Calculated properties

Sr2RhPt3Si4 (space group P-4m2) | PBEsol+DMFT | largest lasting moment of a d shell in the paramagnet 0.130 μB | largest instantaneous moment of a d shell 1.155 μB | mass enhancement of the quasiparticles 1.052
NbCo2Pt (space group P4/mmm) | SevenNet-0 (machine-learned potential) | elastic constant C44 43.11 GPa | Poisson's ratio (Hill average) 0.378 | longitudinal speed of sound in a polycrystal 4.628 km/s | transverse speed of sound in a polycrystal 2.053 km/s | elastic Debye temperature 288.9 K
ilmenite CdSnO3 (space group R-3), +1.2% uniaxial strain along [1-100] | HSE06 | calculated smallest direct gap 2.856 eV | energy relative to the unstrained cell 1.043 meV/atom | uniaxial stress, positive in tension 2.139 GPa; vs expt.: unstrained CdSnO3 (ilmenite, R-3): band gap = 3.07 eV
ZrHfCu (space group P4/mmm) | PBEsol | formation energy -0.2 eV per atom
NbMo4Co (space group F-43m) | HSE06 (remark: not the ground state; doubtful) | volume 16 Å³ per atom
LaZrSbO6 (space group P312) | WC (remark: doubtful: it includes the strain energy of another functional's geometry) | formation energy -2.7 eV per atom
ScHSSe (space group Cmc21), +2% biaxial strain in the (010) plane | r2SCAN+rVV10 | energy relative to the unstrained cell 5.736 meV/atom | mean in-plane stress, positive in tension 2.086 GPa
SrMoW5S8 (space group P1), pressure: 10 GPa | SCAN+rVV10 | calculated band gap 0.0 eV
Rb2NbBr2I4 (space group C2/m), ε_[100] = +1%, uniaxial | SevenNet-0 (machine-learned potential) | volume 42 Å³ per atom
Li8TeSe3O16 (space group P2) | r²SCAN | volume 10 Å³ per atom
MoIrNi (space group P21/m), -1.5% biaxial strain in the (001) plane | r²SCAN | volume 13 Å³ per atom
C6H10S2 (space group P21/c) | r2SCAN+D3(BJ) | hole mass (harmonic mean over directions) 1.486 m_e
CuPbSeF (space group P4/nmm) | DD-r2SCANH | calculated band gap 1.7 eV
TiCo7 (space group Fm-3m) | PBEsol | magnetic moment 1.1 μB per atom
Nb4Mo3Ni2 (space group P-3m1), using the Nb4Mo3Ru2 cell parameters | HSE06 | density of states within about 0.2 eV of the Fermi level 0.893 states/eV per atom
Be2Zn3S4Te (space group R3m) | PBEsol | electron effective mass 0.21 electron masses
zinc(II) oxide (ZnO) (space group P3m1), biaxial ε_∥ = +2.4%, (0001) plane | TASK | hole mass (harmonic mean over directions) 0.803 m_e; vs expt.: unstrained ZnO (wurtzite, P63mc): hole mass = 0.59 m_e (single value)
In2WBr6 (space group Fm-3m) | BEEF-vdW | lowest optical phonon at the zone centre (negative if imaginary) -28.24 cm⁻¹
Cr3Sn (space group Pm-3n) | PET-OMat-S (machine-learned potential) | volume 14 Å³ per atom
9R-barium germanate (space group R-3m) | TPSS | hole mass (harmonic mean over directions) 1.839 m_e
MgCu2Zn3O6 (space group P31m) | r²SCAN | formation energy -1.4 eV per atom
Cs2Rb2Au2PAs (space group Pm) | PET-OMat-S (machine-learned potential) | bulk modulus 14 GPa
Sc5IrGa2 (space group I4/mmm) | PBEsol | density of states within about 0.2 eV of the Fermi level 0.929 states/eV per atom | shear modulus (Hill average) 30.94 GPa | Young's modulus (Hill average) 83.75 GPa | elastic constant C11 153.4 GPa | elastic constant C12 52.57 GPa | elastic constant C13 84.13 GPa
ordered Mg0.5Cd0.5Te (space group Amm2) | r²SCAN | bulk modulus 22 GPa
LiBGeO4 (space group I-4), biaxial ε_∥ = +0.5%, (110) plane | PBEsol | lowest optical phonon at the zone centre (negative if imaginary) 228.3 cm⁻¹ | mean electronic relative permittivity 3.047 | long-wavelength refractive index (mean over directions) 1.746; vs expt.: unstrained LiBGeO4 (I-4): refractive index = 1.6914 (at 589 nm, greatest principal value)
Rh4Ga3Ge (space group R3), using the Co4Ga3Ge cell parameters | PBEsol | mean distance to the nearest neighbour 2.400 Å | mean distance from the Rh site to its 13 nearest neighbours 2.619 Å
CsPbGeO3F (space group P-6m2) | r²SCAN | volume 21 Å³ per atom
RaSr2Cd6As6 (space group P-31m) | SCAN | calculated smallest direct gap 0.429 eV
Zr6AuBi2 (space group P-62m) | r²SCAN | lowest optical phonon at the zone centre (negative if imaginary) 77.28 cm⁻¹
Ga2In2Se3Te3 (space group P2/m) | rVV10 | formation energy -0.3 eV per atom
C2H6Zn (space group P21/c) | r2SCAN+D3(BJ)-ATM+SOC | volume 9 Å³ per atom
BaZnIn (space group P63/mmc) | MS-PBEl | density of states within about 0.4 eV of the Fermi level 0.594 states/eV per atom